DFT results

## reaction Sc(Me-amd)* + H* → Sc* + HMe-amd* on Al/Sc-terminated Al3Sc(111), HMe-amd: N,N'-dimethylacetamidine, Me-amd: N,N'-dimethylacetamidinate
rev-vdW-DF2 results
remark: the saddle is only one stage's, and another may be higher; the barrier may be too low, as DFT didn't follow the whole path; DFT didn't follow the whole path
dTS(Sc-N), breaking bond: 3.25 Å
length of the forming N-H bond in the transition state: 1.07 Å
TS imaginary mode frequency with a frozen slab (absolute value): 18 1/cm
net charge on the adsorbate at the saddle point (Bader partitioning): 0.44 e
ΔZPE‡ (forward): 0.14 eV

## dissociative electron capture by gaseous BiI3 to give BiI2 + I⁻
ωB97M-V//ωB97X-D3(BJ) results
remark: not checked against measurements
thermodynamic energy threshold E_thr at 0 K: -1.14 eV

## gaseous PH2(SMe), name: (methanethiolato)phosphine
ωB97M-V//ωB97X-D3(BJ) results
E(cation, optimized) − E(cation, neutral geometry): -0.60 eV

## ZrHfO4 [P-1], Cu_{Zr}, ordered alloy
DD-RSH-CAM results
remark: a further charge may be stable; this method missed its lab check
lowest stable defect charge state: -3 e

## reaction Mo((CH3)3CN)2(N(CH3)2)2* + H* → Mo((CH3)3CN)2(N(CH3)2)* + HN(CH3)2* on Mo(321)
optB88-vdW//rev-vdW-DF2 results
remark: the same calculation in rev-vdW-DF2 missed its lab check; only an estimate, as no saddle converged
ΔE‡ from the separately adsorbed reactants: 1.71 eV

## otherwise hydrogen-covered silicon (001)-(2×1) surface, reaction SbH3(g) → SbH2* + H* (dissociative adsorption) at the two atoms of one dimer (bare Si and bare Si), 2.36 nm² surface cell
transition-state theory on r2SCAN+rVV10 results
remark: this method missed its lab check on barriers
log10 of the surface reaction rate constant in s⁻¹, starting from the adsorbed state, at 1000 °C: 11.5

## W [Im-3m], vacancy-mediated jump of one Nb solute atom into an adjacent vacant W site, 2.74 Å hop along (0.5, 0.5, 0.5) in fractional coordinates
LAK + a wind-force scattering model results
remark: the same calculation in r2SCAN missed its lab check; the calculated sign isn't robust; its sign is often wrong in transition metals
electron-wind coefficient K = Z*_wind ρ for current along the jump (negative for a push along the electron flow): 12 micro-ohm cm

## gas-phase dissociative ionization e⁻ + n-C3F7 → C2F4⁺ + CF3 + 2 e⁻, parent molecule: heptafluoropropyl radical
r2SCAN-D4//ωB97X-D3(BJ) results
remark: not checked against measurements
thermodynamic energy threshold E_thr at 0 K: 11.34 eV

## defect complex V_O + 2 F near the heterointerface of an amorphous HfO2 film on amorphous InGaZn4O7, 0.9 Å into the a-InGaZn4O7 from interface 2
HSE06 results
remark: one site in one model; a nearby site is lower; a lower state of another sort isn't counted; a lower structure may be missing; not checked against measurements
DFT reaction energy of passivation against F2 molecules, EF at mid-gap in amorphous InGaZn4O7 (negative values exothermic): -6.92 eV
passivation energy by reaction with 2 HF molecules and release of H2, negative if exothermic, Fermi level at midgap of amorphous InGaZn4O7: -1.11 eV

## β-Si3N4 [P63/m], C on N's site next to interstitial O, charge 0, spin 1/2, on the N site with 3 Si at a mean 1.74 Å, about Cs symmetry, nucleus: N with 3 Si at 1.72 to 1.74 Å, 4.01 Å from the atom with the most spin, mean of 2 alike
r2SCAN on HSE06 geometries results
remark: in a test radical the isotropic part was over 25% off the all-electron value
¹⁴N Fermi contact hyperfine constant: 1.65 MHz
nitrogen-14 anisotropic hyperfine parameter (A∥ − a)/2: 1.18 MHz

## a-InGaZnO (In:Ga:Zn = 2:1:1), O atom (bonded to 3 In and 1 Zn; 3.56 Å from the defect) at an O vacancy holding one H (charge +1; as H on metal; the missing O was bonded to 2 In and 2 Zn; nearest metals Zn at 2.0 Å, In at 2.2 Å, In at 2.2 Å, Zn at 2.5 Å and Zn at 3.5 Å)
r2SCAN results
remark: such values missed their lab check; a learned potential made the glass
¹⁷O quadrupolar coupling constant C_Q: -2.97 MHz
quadrupolar asymmetry: 0.34

## an adatom of S on free-standing monolayer 2H-MoTe2
HSE06 results
remark: such sites, shapes and spins missed their lab check
S Bader charge, charge state -1: -0.72 e

## wurtzite AlN with Mg on 25% of the cation sites and Hf on 25% of the cation sites, stress-free, one quasi-random Al24Mg12Hf12N48 cell, uniform polarization reversal through the layered hexagonal structure
HSE06 on r2SCAN+rVV10 geometries results
remark: not checked against measurements
switching barrier Eb: 38.0 meV per formula unit

## polar orthorhombic HfO2 with Sn substituting for 3.12% of the cations, zero stress, single Hf31SnO64 SQS cell, homogeneous polarization switching with polar and spacer layers interchanged
r2SCAN+rVV10 results
average anion displacement relative to the cations: 0.568 Å
effective charge per anion over the polarization reversal path: -1.94 e

## V_O in a-Ga-Zn-O (Ga:Zn = 2:1), simulation cell of 168 atoms, sample ID 5
HISS results
remark: a learned potential made the glass; not checked against measurements; corrected for the glass's own relaxation
thermodynamic (+2/0) level measured downwards from the conduction band minimum, with the site optimized separately for each charge state: 0.43 eV

## InP [F-43m], under (110)[001] shear, all other stress components relaxed
r2SCAN results
shortest In–P bond length at peak stress among bonds present in the unstrained crystal: 2.52 Å
length of the longest original In–P bond at the stress maximum: 2.72 Å

## Bi5HfLa3 [P63/mcm], after r2SCAN structural relaxation
r2SCAN + SOC + Boltzmann transport with a constant mean free path results
remark: the same calculation in r2SCAN missed its lab check; without dispersion, so weakly bound layers or chains may lie too far apart; so anisotropic that a polycrystal's value can lie far from the mean
Hall carrier concentration nH at 295 K (from the magnitude of the mean RH): 0.502 ×10²² cm⁻³

## unsupported 6-cation-layer HfO2 (001) slab cleaved from the monoclinic P21/c phase, 2×1 cell, bare, doped with 1 Al for Hf and 1 interstitial H per 53 Å² cell, dopants in the outermost cation layer
PBEsol on r2SCAN+rVV10 geometries results
remark: the same calculation in r2SCAN+rVV10 missed its lab check
segregation energy relative to the film center (negative = favorable): -2.113 eV per Al

## gas-phase reaction HfCpCl3 → HfCpCl2 + Cl
PBE0-D3(BJ) results
remark: not checked against measurements
BDE at 298 K: 483.6 kJ mol⁻¹
ΔS_rxn at 298 K and 1 bar: 157 J/(mol K)

## RhBe [Pm-3m], r2SCAN structure
PBEsol results
product of bulk resistivity and electron mean free path, ρ₀λ, for constant mean free path: 5.28 ×10⁻¹⁶ Ω m²

## amorphous Ta2O5 with 4.7 OH per nm², bis(acetylacetonato)dicarbonylruthenium adsorbed, 1.27 nm² cell
transition-state theory on rev-vdW-DF2//r2SCAN+rVV10 results
remark: not checked against measurements; crowded by its periodic images; one patch of a glass that a learned potential made; the slab has a lower form
kB T² d ln k_des/dT for molecular desorption at 250 °C: 1.40 eV
log10 of the molecular desorption rate constant in s⁻¹ at 150 °C: 4.6
log10 of the molecular desorption rate constant in s⁻¹ at 250 °C: 7.8
log10 of the molecular desorption rate constant in s⁻¹ at 350 °C: 10.0
log10 of the molecular desorption rate constant in s⁻¹ at 450 °C: 11.5

## Al3Ta [I4/mmm], D022 structure, in tension along [001], other stresses relaxed
r2SCAN results
relative change in volume ΔV/V0 under 1% tensile strain: 0.7 %
relative change in volume ΔV/V0 under 2.5% tensile strain: 1.8 %
relative change in volume ΔV/V0 under 5% tensile strain: 3.6 %
relative change in volume ΔV/V0 under 7.5% tensile strain: 5.6 %
relative change in volume ΔV/V0 under 10% tensile strain: 7.7 %
relative change in volume ΔV/V0 under 12.5% tensile strain: 9.8 %

## GaAs [F-43m], Zn on Ga's site at the Ga core of the 30° Shockley partial, Burgers vector 1/6⟨112⟩, line along ⟨110⟩, glide plane (111), core structure: glide set, with its core atoms paired along the line, one defect per 16.0 Å of line
dielectric-dependent r2SCAN hybrid on r2SCAN geometries results
remark: the same calculation in r2SCAN missed its lab check in Si; includes the potential of a charged line, which depends on the cell
defect–dislocation binding energy at midgap EF, q = +1 at the core and q = -1 in the bulk, positive for attraction: 0.23 eV

## Ag2Na [Fd-3m], after r2SCAN structural relaxation
r2SCAN + Boltzmann transport with a constant mean free path results
remark: this method missed its lab check
ordinary low-field Hall coefficient RH at 295 K (negative for electrons): -1.71 ×10⁻¹⁰ m³/C

## bare zinc-blende ZnS(110), recoil ejection of S from the surface, S bonded to 3 Zn atoms of the slab and 0.01 Å lower than the highest atom, initial velocity along the outward normal, 1.22 nm² supercell, T = 0 K
RPBE on r2SCAN geometries results
remark: not checked against measurements
unrelaxed binding energy of S (cost of removal as a neutral atom, all atoms fixed): 5.89 eV

## layered hexagonal (held flat) AlN with compensating vacancies on 4.17% of the cation sites and compensating vacancies on 4.17% of the N sites, stress-free, Al46N46 cell
r2SCAN+rVV10 results
volume per cation: 19.49 Å3
c/a lattice parameter ratio: 1.255

## Sr-Zr codoped zincblende GaN with 8.33% and 8.33% of the cations replaced, respectively, 0 GPa, Ga40Sr4Zr4N48 quasirandom supercell, single configuration
r2SCAN+rVV10 results
effective coordination number of nitrogen: 3.7
mean bond distance of N to its bonded neighbours: 1.969 Å

## amorphous indium-zinc oxide (1:3 In:Zn), Zn atom (neighbours O at 1.93, 1.95, 1.97 and 2.16 Å; nearest metal Zn at 2.98 Å; 2.23 Å from the defect) at interstitial H (charge +1; as a hydroxyl; nearest metals Zn at 2.2 Å, Zn at 2.3 Å, In at 2.7 Å, In at 2.8 Å and Zn at 2.9 Å)
r2SCAN results
remark: not checked against measurements; a learned potential made the glass; without the cell's charged background, about 0.2 eV higher per unit of positive charge; with the core hole its sign may differ
Zn 1s BE shift (initial state only) vs. mean Zn BE of the defect-free film: 0.01 eV
Zn 1s binding energy shift in the initial-state approximation, relative to the same atom without the defect: 0.34 eV

## amorphous SiO2 with 4.1 OH per nm², band of the bend of OH bonded to Si (mixed with the Si-O stretch of OH bonded to Si; motion of the slab's own bonds; the lower in wavenumber of 2 such; one mode per cell) at the reacting site before the step O-H* + SiCl4 → O-SiCl3* + HCl, 1.5 nm² cell
rev-vdW-DF2 results
remark: not checked against measurements; one small patch, and a learned potential made the glass; less sure, as it couples to atoms that were held
surface-normal component of the infrared intensity per cell: 20 km/mol

## α-AlF3(01-12) at its fivefold site, reaction Al* + F* + C2H6(g) → Al(C2H5)* + HF(g) at a top Al atom (originally bonded to 5 F), 1.92 nm² cell
rev-vdW-DF2//r2SCAN+rVV10 results
remark: not checked against measurements; a state may be metastable
reaction energy of the ligand uptake step: 2.52 eV

## a-InGaZnO (In:Ga:Zn = 5:1:6), O atom (bonded to 2 In and 1 Ga; 2.59 Å from the defect) at interstitial H (charge -1; as H on metal; nearest metals Ga at 1.6 Å, Ga at 2.4 Å, Zn at 2.4 Å, Zn at 2.9 Å and In at 3.2 Å)
LAK on r2SCAN geometries results
remark: such values missed their lab check; a learned potential made the glass; usually not the lowest form at this charge
¹⁷O quadrupolar coupling constant C_Q: 4.77 MHz

## YPdIn [P-62m], r2SCAN structure
r2SCAN + SOC results
Sharvin conductance per unit area through the (0001) plane: 0.568 ×10¹⁵ S/m²
Sharvin conductance per unit area through the (10-10) plane: 0.317 ×10¹⁵ S/m²
Sharvin conductance per unit area through the (11-20) plane: 0.320 ×10¹⁵ S/m²
Sharvin conductance per unit area through the (10-11) plane: 0.558 ×10¹⁵ S/m²